At the DD-PBE0 on HSE06 geometries level, substitutional Pb on the Hf site (PbHf) in m-hafnium dioxide (charge -1, spin 1/2, about C1 symmetry, nucleus: O with 3 Hf at 2.12 to 2.21 Å and 1 Pb at 2.40 Å, 2.4 Å from the atom with the most spin) (remark: this charge is never the stable one) shows an isotropic part of the ¹⁷O hyperfine tensor of -31.9 MHz, an anisotropic ¹⁷O hyperfine coupling constant b (A∥ = a + 2b) of -10.2 MHz, a CQ(¹⁷O) of -0.67 MHz and a local spin population from Voronoi analysis of 0.068 electrons.
According to hybrid DFT (HSE06), Hf on Al's site next to interstitial O in alpha-Al2O3 in R-3c (charge +2, spin 1/2, about C1 symmetry, nucleus: O with 4 Al at 1.88 to 2.08 Å and 1 O at 2.16 Å, 2.16 Å from the atom with the most spin) has an isotropic part of the ¹⁷O hyperfine tensor of -40.4 MHz, an anisotropic ¹⁷O hyperfine coupling constant b (A∥ = a + 2b) of -41.9 MHz, a CQ(¹⁷O) of -1.88 MHz, a η_EFG of 0.17, a local spin population from Voronoi analysis of 0.244 electrons and a local s-channel spin population (PAW-sphere projection) of 0.007 electrons.
At the hybrid DFT (HSE06) level, substitutional Ga on the Zr site neighboring substitutional Nb on the Zr site (GaZr–NbZr) in monoclinic zirconium oxide (charge -1, spin 1/2, about C1 symmetry, nucleus: O with 1 Nb at 1.99 Å, 1 Zr at 2.03 Å and 1 Ga at 2.09 Å, 1.99 Å from the atom with the most spin) shows an isotropic part of the ¹⁷O hyperfine tensor of 3.61 MHz, an anisotropic ¹⁷O hyperfine coupling constant b (A∥ = a + 2b) of -2.75 MHz, a CQ(¹⁷O) of 1.22 MHz, a η_EFG of 0.71, a local spin population from Voronoi analysis of 0.023 electrons and a local s-channel spin population (PAW-sphere projection) of -0.001 electrons.
According to DD-PBE0 on HSE06 geometries, substitutional Mg on the Ga site neighboring substitutional Mg on the Ga site (MgGa–MgGa) in β-gallia in C2/m (charge +1, spin 3/2, on the Ga site with 6 O at a mean 2.00 Å and the Ga site with 6 O at a mean 2.00 Å, about C1 symmetry, nucleus: O with 2 Ga at 1.90 Å and 1 Mg at 2.11 Å, 4.93 Å from the atom with the most spin) has an isotropic part of the ¹⁷O hyperfine tensor of -23.1 MHz, an anisotropic ¹⁷O hyperfine coupling constant b (A∥ = a + 2b) of -34.6 MHz, a CQ(¹⁷O) of -8.73 MHz and a local spin population from Voronoi analysis of 0.657 electrons.